Computed values

According to r²SCAN+rVV10, the band of the O-H stretch of OH bonded to Si (one mode per cell) at the reacting site before the step O-Ru(C5H5)(CO)2* + H2O → O-Ru(OH)(CO)2* + CpH (earlier: RuCpEt(CO)2 binds at O-H and loses Et as C2H6) on hydroxylated α-cristobalite SiO$_2$(101) (single silanols, 4.9 OH/nm²) (1.6 nm² supercell) has a mean internuclear distance r of the bonds taking part in the stretch of 0.963 Å and a k$_∥$ (Cartesian, interatomic, along the bond) of 49.4 eV/Å².
According to GGA-PBEsol, the band of the Hf-Cl stretch of Cl bonded to Hf and Ir (one mode per cell) at the reacting site after the step HfCl4 → HfCl3* + Cl* on bare Ir(111) surface (1.0 nm² supercell) (remark: the product may have lower forms) has a mean internuclear distance r of the bonds taking part in the stretch of 2.402 Å.
At the rev-vdW-DF2 level, the band of the symmetric Si-C stretch of CH3 bonded to Si (one mode per cell) at the reacting site after the step O-H* + SiMe3(NMe2) → O-SiMe3* + HNMe2 on amorphous HfO2 with 6.7 OH per nm² (1.2 nm² cell) (remark: one small patch, and a learned potential made the glass; the product may have lower forms) shows a mean internuclear distance r of the bonds taking part in the stretch of 1.886 Å.
According to rev-vdW-DF2, the band of the Si-N stretch of NH2 bonded to Si (mixed with the motion of the slab's own bonds; one mode per cell) at the reacting site after the step N-H* + SiMe3(NMe2) → N-SiMe3* + HNMe2 on β-Si3N4(10-10) with 4.5 NH2 and 4.5 NH per nm² (1.3 nm² cell) (remark: the product may have lower forms) has a mean internuclear distance r of the bonds taking part in the stretch of 1.739 Å.